Simulation summary

r2SCAN run on Hf3Ti2Sb3 [P63/mcm, #193] finished: nearest neighbours (Ti–Ti) = 2.76 Å, nearest neighbours (Hf–Sb) = 2.85 Å
r2SCAN run on ScRhCuGa [F-43m, #216] finished: mean Bader charge (Sc) = 1.56 e, mean Bader charge (Rh) = -1.24 e, mean Bader charge (Cu) = -0.39 e, mean Bader charge (Ga) = 0.07 e
r2SCAN run on SrAg2O2 [I41/amd] finished: energy of formation = -1.28 eV per atom
r2SCAN run on ZnGa4Al [C2/c, #15] finished: reflectance (450 nm) = 88 %, reflectance (550 nm) = 88 %, reflectance (633 nm) = 87 %, reflectance (650 nm) = 87 %
r2SCAN+rVV10 run on CsCe2CuSeS3 [Cmcm] finished: net moment = 0.00 μB per atom
r2SCAN + spin-orbit coupling run on TlYSnBr6 [P-31c, #163] finished: r2SCAN gap with the coupling = 3.10 eV
r2SCAN run on BaAgZn [P-6m2, #187] finished: energy of formation = -0.25 eV per atom
r2SCAN run on La2Cu2Ga3 [C2/m, #12] finished: states at the Fermi level = 0.57 per eV per atom
r2SCAN run on Sc6MnBi2 [P-62m, #189] finished: mean Bader basin volume (Sc) = 14.9 Å³, mean Bader basin volume (Mn) = 39.6 Å³, mean Bader basin volume (Bi) = 42.6 Å³
r2SCAN+U run on TlSrNpBr6 [P-31c, #163] finished: mean Bader basin volume (Tl) = 35.0 Å³, mean Bader basin volume (Sr) = 19.8 Å³, mean Bader basin volume (Np) = 22.5 Å³, mean Bader basin volume (Br) = 44.9 Å³
r2SCAN+rVV10 run on Cs2AlBS4 [Fddd, #70] finished: electron density of states mass = 1.6 m_e, effective density of conduction states at 300 K = 4.9e+19 per cm³, distance to the next conduction band = 0.00 eV, hole mass = 1.9 m_e, hole density of states mass = 2.6 m_e, effective density of valence states at 300 K = 1.1e+20 per cm³
r2SCAN run on K2Sr2TeO6 [C2/m] finished: hole mass (along b) = 3.6 m_e, hole mass (at 5° from a) = 5.8 m_e, hole mass (at 5° from the normal to the ab plane) = 14 m_e